Crystal & Space group & Theory & Mean Zr-site bond distance (CN = 6) [angstrom] \\
\hline
ZrSSe & P2/m & r2SCAN+D3(BJ) & 2.626 \\
HZO & Pc & DFT-r2SCAN & 2.147 \\
Zr7NbN8 & C2/m & DFT-PBEsol & 2.265 \\
ZrSi3O8 & C2/m & DFT-PBEsol & 2.048 \\